DFT results

crystal, space group, system, functional, remark, ∫(ρ↑ − ρ↓) dV over the atom's Voronoi cell [electrons]
Si, -, "nearest-neighbor Zn_Si–Ni_i pair, charge 0, spin 1, about C3v symmetry, nucleus: Si with 3 Si at 2.34 to 2.36 Å, 1 Ni at 2.49 Å and 1 Zn at 2.51 Å, 2.49 Å from the atom with the most spin, mean of 3 alike", DD-PBE0 on HSE06 geometries, the ground state is unsure, 0.154
monoclinic HfO2, P21/c, "Ca on Hf's site, charge -1, spin 1/2, about C1 symmetry, nucleus: Hf with 7 O at 2.04 to 2.22 Å, 2.2 Å from the atom with the most spin", r2SCAN on HSE06 geometries, this charge is never the stable one, -0.012
HfZrO4, Pc, "La on Zr's site next to interstitial H, polar orthorhombic phase, Hf and Zr in alternate (001) planes, charge -1, spin 1/2, about C1 symmetry, nucleus: Zr with 7 O at 2.08 to 2.21 Å, 3.29 Å from the atom with the most spin", DD-PBE0 on HSE06 geometries, this charge is never the stable one, 0.119
monoclinic O2Zr, P21/c, "nearest-neighbor Ti_Zr–Vac_O pair, charge +1, spin 1/2, on the O site with 3 Zr at a mean 2.09 Å, about C1 symmetry, nucleus: Zr with 6 O at 2.00 to 2.25 Å, 3.59 Å from the atom with the most spin", PBEsol on HSE06 geometries, -, 0.055